First-principles data

* Cs₅SiP₃ (space group Pnma): r2SCAN+rVV10 electric field gradient Vzz at Si 6.12 ×10²¹ V/m², EFG asymmetry parameter η at the Si site 0.08
* La₃Rh₂Cu₂Si₄ (space group Immm): r2SCAN number of 3d electrons per copper atom in filled states 9.7, DOS-weighted average of E − EF over occupied Cu 3d states -3.48 eV, number of 3p electrons per silicon atom in filled states 3.0, DOS-weighted average of E − EF over occupied Si 3p states -2.97 eV